Calculated properties

- B3 aluminum arsenide, point defect Li_Al, Δμi = 0 for all elements, relative to the elemental phases: rev-vdW-DF2 with HSE06 band edges (remark: not checked against measurements) midgap formation energy 1.37 eV, energetically most favorable charge state, Fermi level halfway between VBM and CBM -2 e
- wurtzite ZnO [P63mc], H on O's site, with the pure elements as reservoirs: HSE06 (remark: not checked against measurements) midgap formation energy 2.71 eV, energetically most favorable charge state, Fermi level halfway between VBM and CBM 1 e, E_f(q = +1, EF = E_VBM) 1.44 eV
- zinc-blende Ge0.5Si0.5, point defect Ta_Si, Δμi = 0 for all elements, relative to the elemental phases: rev-vdW-DF2 with HSE06 band edges (remark: not checked against measurements) midgap formation energy 3.03 eV, energetically most favorable charge state, Fermi level halfway between VBM and CBM 0.00 e
- 4H-silicon carbide, point defect Ca_C, Wyckoff position 2b, coordinated by 4 Si at an average distance of 1.88 Å, chemical potentials referenced to the elemental phases (Δμi = 0): r²SCAN with HSE06 band edges (remark: not converged with the cell's size; not checked against measurements) midgap formation energy 10.05 eV, energetically most favorable charge state, Fermi level halfway between VBM and CBM 2 e
- monoclinic ZrO2 [P21/c], interstitial Pd, with the pure elements as reservoirs: rev-vdW-DF2 with HSE06 band edges (remark: a lower state may be missing; not checked against measurements) midgap formation energy 3.22 eV, energetically most favorable charge state, Fermi level halfway between VBM and CBM 2 e
- α-SnO [P4/nmm], interstitial Ag, with the pure elements as reservoirs: r²SCAN+rVV10 with HSE06 band edges (remark: an unsure finite-size correction; a lower state may be missing; not checked against measurements) midgap formation energy 2.23 eV, energetically most favorable charge state, Fermi level halfway between VBM and CBM 1 e
- sinoite (disilicon dinitride oxide), point defect Cu_i, Δμi = 0 for all elements, relative to the elemental phases: HSE06 (remark: a lower state may be missing; not checked against measurements) midgap formation energy 2.39 eV, energetically most favorable charge state, Fermi level halfway between VBM and CBM 1 e, E_f(q = +1, EF = E_VBM) -0.90 eV, E_f(q = -1, EF = E_VBM) 8.67 eV
- ordered Ge0.25Si0.75 [P-4m2, #115], point defect S_Ge, atomically ordered alloy, each species in equilibrium with its pure elemental phase: rev-vdW-DF2 with HSE06 band edges (remark: not checked against measurements) midgap formation energy 0.97 eV, energetically most favorable charge state, Fermi level halfway between VBM and CBM 1 e
- diamond-cubic germanium [Fd-3m, #227], point defect B_Ge, Δμi = 0 for all elements, relative to the elemental phases: rev-vdW-DF2 with HSE06 band edges (remark: an unsure finite-size correction; not checked against measurements) midgap formation energy 0.36 eV, energetically most favorable charge state, Fermi level halfway between VBM and CBM -1 e
- zinc-blende aluminium phosphide, point defect Sb_P, Δμi = 0 for all elements, relative to the elemental phases: HSE06 (remark: not checked against measurements) midgap formation energy 1.51 eV, energetically most favorable charge state, Fermi level halfway between VBM and CBM 0.00 e, E_f(q = 0, EF = E_VBM) 1.51 eV
- yttrium aluminum garnet (Y3Al5O12), point defect Mo_Al, site 16a, first shell 6 × O at 1.92 Å on average, μi = μi(elemental): rev-vdW-DF2 with HSE06 band edges (remark: not checked against measurements) midgap formation energy 4.38 eV, energetically most favorable charge state, Fermi level halfway between VBM and CBM 1 e
- beta-Si3N4 [P63/m], S on N's site, on the 2c site with 3 Si neighbours at a mean 1.73 Å, with the pure elements as reservoirs: HSE06 (remark: not checked against measurements) midgap formation energy 4.04 eV, energetically most favorable charge state, Fermi level halfway between VBM and CBM 1 e, E_f(q = +1, EF = E_VBM) 1.15 eV, E_f(q = -1, EF = E_VBM) 8.95 eV
- alpha-As2Te3 [C2/m], Al on As's site, on the 4i site with 6 Te neighbours at a mean 2.88 Å, with the pure elements as reservoirs: rev-vdW-DF2 with HSE06 band edges (remark: not checked against measurements) midgap formation energy -0.98 eV, energetically most favorable charge state, Fermi level halfway between VBM and CBM 0.00 e
- boron carbide (B4C) [Cm, #8], point defect Ti_i, Δμi = 0 for all elements, relative to the elemental phases: rev-vdW-DF2 with HSE06 band edges (remark: a lower state may be missing; not checked against measurements) midgap formation energy 4.51 eV, energetically most favorable charge state, Fermi level halfway between VBM and CBM 0.00 e
- hexagonal boron nitride, point defect Ba_B, Δμi = 0 for all elements, relative to the elemental phases: rev-vdW-DF2 with HSE06 band edges (remark: not converged with the cell's size; not checked against measurements) midgap formation energy 6.12 eV, energetically most favorable charge state, Fermi level halfway between VBM and CBM -1 e
- bromellite (beryllia), point defect Ni_Be, Δμi = 0 for all elements, relative to the elemental phases: rev-vdW-DF2 with HSE06 band edges (remark: not checked against measurements) midgap formation energy 6.27 eV, energetically most favorable charge state, Fermi level halfway between VBM and CBM 0.00 e